First-principles data

La, (10-10) film, about 10 Å thick, with Sc for the outermost La
functional: PBEsol
WF: 3.3 eV

Ga4AlN5 [I-4]
functional: PBEsol
single-crystal elastic constant C13: 149.5 GPa
single-crystal elastic constant C33: 274.3 GPa
single-crystal elastic constant C44: 158.3 GPa
ν (Hill average): 0.261
empirically predicted hardness H_V: 16.48 GPa
longitudinal acoustic velocity (polycrystalline average): 7.769 km s⁻¹

Ga3AlAs4 [Pmm2, No. 25], substitutional zinc impurity at the gallium site (site 2 of 2), substituted fraction x = 1/12
functional: LDA
substitution energy E_sub: 0.7 eV

Cd6S5Se [P3m1, No. 156], substitutional silver impurity at the cadmium site (site 3 of 6), with 16.7% silver
functional: PBEsol
remark: doubtful
M_tot per cell: 0.183 μ_B
largest on-site spin moment: 0.065 μ_B

Li9Bi2Sb [Immm, No. 71], (001) slab, 7.0 Å slab
functional: r2SCAN+D3(BJ)
theoretical E_gap: 0.8 eV

schafarzikite-type ZnSb2O4, substitutional aluminum impurity at the zinc site, substituted fraction x = 1/4
functional: revPBE+D3(BJ)
substitution energy E_sub: -3.1 eV

NaLi2Rh3O6 [C2/m]
functional: SevenNet-l3i5 (machine-learned potential)
cell volume per atom: 10 Å³/atom

Cs2AgInCl4F2 [I4/mmm]
functional: PET-MAD-S 1.6 (machine-learned potential)
cell volume per atom: 26 Å³/atom

In3Al2Sb5 [Imm2, No. 44]
functional: PBE
ΔE_f: -0.1 eV/atom

alpha-MnTe [P63/mmc, No. 194], neutral tellurium self-interstitial, 36-atom supercell, Mn-rich conditions
functional: PBEsol
remark: doubtful: it includes the strain energy of another functional's geometry
formation enthalpy: 2.6 eV

KAlMo2O8 [P-3m1, No. 164], (10-10) slab, 9.7 Å slab
functional: PBEsol
remark: doubtful: it includes the strain energy of another functional's geometry
surface formation energy: 2.0 J m⁻²

Hf5Ga3 [P63/mcm, No. 193], neutral gallium self-interstitial, 32-atom simulation cell
functional: rev-vdW-DF2
remark: doubtful: the average over energy may be far from the value at the Fermi level itself, and can even change the other way
density of electronic states g(E) within roughly 0.4 eV on either side of the Fermi level: 0.766 states/eV per atom

ZrTiO4 [C2/m], (001) surface, 14.5 Å film
functional: rigid-ion Morse (force field)
surface formation energy: 1.8 J m⁻²

PbSnTe2, film with its surfaces parallel to the (110) planes, thickness ≈ 10 Å, indexed as {100} in the underlying cubic cell, Cd substituted for the outermost Sn
functional: r2SCAN
theoretical E_gap: 0.0 eV

CdZn4S5 [R3m, No. 160]
functional: PET-MAD-S 1.6 (machine-learned potential)
ΔE_f: -1.0 eV/atom

Ti2W3CN4 [P3m1, No. 156], neutral titanium vacancy (site 1 of 2), 40-atom simulation cell
functional: revPBE
density of electronic states g(E) within roughly 0.4 eV on either side of the Fermi level: 0.299 states/eV per atom

Li2CdZnP2 [R3m]
functional: PBE
theoretical largest energy gap near the Fermi level: 0.885 eV
theoretical HOMO-LUMO energy gap ΔE_HL: 0.885 eV

Ti2Ni2Cu2Al9 [P3m1, No. 156], substitutional cobalt impurity at the nickel site (next to 8 Al and 3 Ti), with 25% cobalt
functional: PBEsol
a-axis length: 4.094 angstrom
c lattice constant: 15.77 angstrom
⟨d_NN⟩ (dopant site, 11-fold coordination): 2.593 angstrom
relative change in mean atomic volume: -0.131 %

AgZn2 [P63/mmc, No. 194]
functional: r2SCAN
theoretical E_gap: 0.0 eV

GeSi3 [Pmma, No. 51], neutral germanium self-interstitial, 32-atom supercell, Si-rich conditions
functional: r2SCAN
remark: doubtful: a label or description may not fit the structure that was computed
formation enthalpy: 4.2 eV

rock-salt InN, neutral nitrogen vacancy, 32-atom simulation cell
functional: PBE
remark: doubtful
density of electronic states g(E) within roughly 0.4 eV on either side of the Fermi level: 0.086 states/eV per atom

SnSi [Pmma], Ga substituting for Si, 6.25% Ga
functional: PBE
cell parameter along the b axis: 4.313 angstrom
⟨d_NN⟩ (dopant site, 4-fold coordination): 2.566 angstrom
relative change in mean atomic volume: 0.189 %

SnGeSe4 [C2/m], sheet, 2 layers
functional: PBE+D3(BJ)
average nearest-neighbor distance: 2.618 angstrom
out-of-plane distance between the outermost atoms: 9.300 angstrom
average interlayer spacing: 5.973 angstrom

Ti [Fm-3m], (001) surface, 12.3 Å film
functional: MEAM (force field)
surface formation energy: 2.5 J m⁻²
measured: Ti (phase not stated): mean surface energy 1.7 J/m² (high temperature, printed temperature unit doubtful)